Simulation summary

Task: estimate the transition-state theory on optB88-vdW//r²SCAN+rVV10 result for the reaction [C4H12NSi]H* + Ru(EtCp)2 → [C4H12NSi]Ru(EtCp)* + EtCpH (Ru(EtCp)2 = bis(ethylcyclopentadienyl)ruthenium) at a full inhibitor layer of bis(dimethylamino)dimethylsilane (bound by SiMe2(NMe2)2 + 2 H* → SiC4H13N* + C2H7N; 2.0 per nm²) on amorphous WO3 with an OH density of 4.1 nm⁻², as a model of native W oxide (1.46 nm² periodic slab, gas held at 10 Pa) (remark: not checked against measurements; a structure isn't fully relaxed; from a constrained structure, not a true saddle; one patch of a glass that a learned potential made; the final products' energy is unknown; with estimated vibrations).
Answer: log10 of the net rate per site in s⁻¹, ignoring competing reactions (150 °C) -45.4, log10 of the net rate per site in s⁻¹, ignoring competing reactions (250 °C) -37.0 and log10 of the net rate per site in s⁻¹, ignoring competing reactions (350 °C) -31.2

Task: estimate the transition-state theory on r²SCAN+rVV10 result for the reaction SiH3(NiPr2) → SiH2(NiPr2)* + H* (SiH3(NiPr2) = (diisopropylamino)silane) on clean Mo(110) (1.12 nm² periodic slab, gas held at 10 Pa) (remark: this method missed its lab check on sticking probabilities; an upper limit; no saddle was found).
Answer: log10 of the net rate per site in s⁻¹, ignoring competing reactions (150 °C) 4.3, log10 of the net rate per site in s⁻¹, ignoring competing reactions (250 °C) 4.3, log10 of the net rate per site in s⁻¹, ignoring competing reactions (350 °C) 4.3 and log10 of the net rate per site in s⁻¹, ignoring competing reactions (450 °C) 4.2

Task: estimate the transition-state theory on r²SCAN+rVV10 result for the reaction AlMe3 → AlMe2* + Me* (AlMe3 = trimethylaluminium) at a full inhibitor layer of (dimethylamino)trimethylsilane (bound by SiMe3(NMe2) → SiC5H14N* + ½ H2; 1.9 per nm²), less one molecule per cell, on clean Ru(0001) (1.57 nm² periodic slab, gas held at 10 Pa) (remark: not checked against measurements; from a constrained structure, not a true saddle; the product can fall back, so it assumes a further step that takes 1 s; with estimated vibrations).
Answer: log10 of the net rate per site in s⁻¹, ignoring competing reactions (150 °C) 3.9, log10 of the net rate per site in s⁻¹, ignoring competing reactions (250 °C) 3.2 and log10 of the net rate per site in s⁻¹, ignoring competing reactions (350 °C) 2.7

Task: estimate the transition-state theory on r²SCAN+rVV10 result for the reaction N-[C4H8O]* + Ru(EtCp)2 → N-Ru(EtCp)* + [C4H8O]EtCp* (Ru(EtCp)2 = bis(ethylcyclopentadienyl)ruthenium) at a full inhibitor layer of butanal (bound by butanal → C4H8O*; 0.9 per nm²) on amorphous Si3N4 film surface with NH2 and NH site densities of 4.3 and 4.3 nm⁻², respectively (1.16 nm² periodic slab, gas held at 10 Pa) (remark: not checked against measurements; a structure isn't fully relaxed; from a constrained structure, not a true saddle; its edge-sharing tetrahedra may be unusually reactive; one patch of a glass that a learned potential made; the final products' energy is unknown; the slab has a lower form; with estimated vibrations).
Answer: log10 of the net rate per site in s⁻¹, ignoring competing reactions (150 °C) -59.9, log10 of the net rate per site in s⁻¹, ignoring competing reactions (250 °C) -48.7 and log10 of the net rate per site in s⁻¹, ignoring competing reactions (350 °C) -41.1